the V₄SiSb₂(110) surface [I4/mcm, tetragonal] (slab: large) was studied in RPBE, where its DFT (RPBE) adsorption energy for H* equals -0.72 eV, its DFT (RPBE) adsorption energy for S* equals -2.56 eV and its hydrogen adsorption energy minus sulfur adsorption energy calculated with the RPBE functional equals 1.84 eV. Within RPBE, the (110) surface of CrPt4Ga2 [Ibam] is found to have a DFT (RPBE) adsorption energy for H* of -0.24 eV, an E_ads of OH (RPBE) of 0.00 eV and a ΔE_H* − ΔE_OH* from RPBE of -0.24 eV. the Ba₂₈In₂₄OSe₁₉(001) surface [Cm, monoclinic] was studied in RPBE (remark: relaxed again to a volume 8% larger than its try's), where its DFT (RPBE) adsorption energy for H* equals 0.07 eV. the Ti₄PdZnGa₁₀(001) surface [Pmmm, orthorhombic] was studied in RPBE, where its DFT (RPBE) adsorption energy for H* equals 0.35 eV. the FeGa₅(110) surface [I4/mcm, tetragonal] (slab: large) was studied in RPBE, where its DFT (RPBE) adsorption energy for H* equals -0.14 eV, its E_ads of CO (RPBE) equals -1.68 eV and its ΔE_H* − ΔE_CO* from RPBE equals 1.54 eV. Within RPBE, the Ca₂Co₂₀CuB₆(111) surface [Fm3̄m, cubic] is found to have a DFT (RPBE) adsorption energy for H* of -0.62 eV. Within RPBE, Y6Mg3O2N2Se6F2 [P-1] is found to have a DFT (RPBE) adsorption energy for H* of 0.24 eV. the PdPtSe₂(001) surface [P4₂/mmc, tetragonal] (slab: large) was studied in RPBE, where its DFT (RPBE) adsorption energy for H* equals 0.17 eV, its DFT (RPBE) adsorption energy for S* equals 0.85 eV and its hydrogen adsorption energy minus sulfur adsorption energy calculated with the RPBE functional equals -0.67 eV. the MnAu₃Sn₄(010) surface [Cmce, orthorhombic] was studied in RPBE, where its DFT (RPBE) adsorption energy for H* equals 0.23 eV, its E_ads of CO (RPBE) equals -0.86 eV and its ΔE_H* − ΔE_CO* from RPBE equals 1.09 eV. Within RPBE, the Fe₅AsTe₃(001) surface [P4mm, tetragonal] (slab: large) is found to have a DFT (RPBE) adsorption energy for H* of 0.38 eV, an E_ads of CO (RPBE) of -0.97 eV and a ΔE_H* − ΔE_CO* from RPBE of 1.35 eV. the ScHf₂ZrC₂N₂(001) surface [P2₁/m, monoclinic] (slab: large) was studied in RPBE, where its DFT (RPBE) adsorption energy for H* equals 0.58 eV. the Pt₃AsTe₅(0001) surface [P31m, trigonal] was studied in RPBE, where its DFT (RPBE) adsorption energy for H* equals 0.02 eV. Within RPBE, the (001) surface of ZrPt2Sn3 [P-4m2] is found to have a DFT (RPBE) adsorption energy for H* of 0.13 eV. the Rh₃SbTe₂(0001) surface [P6₃/mmc, hexagonal] was studied in RPBE, where its DFT (RPBE) adsorption energy for H* equals 0.03 eV. the NaRhBi(001) surface [I4/mmm, tetragonal] was studied in RPBE (remark: relaxed again to a volume 10% larger than its try's), where its DFT (RPBE) adsorption energy for H* equals 0.47 eV. the Fe₂Co(103) surface [P4/mmm, tetragonal] was studied in RPBE, where its DFT (RPBE) adsorption energy for H* equals -0.54 eV, its DFT (RPBE) adsorption energy for N* equals -0.72 eV and its hydrogen adsorption energy minus nitrogen adsorption energy calculated with the RPBE functional equals 0.19 eV.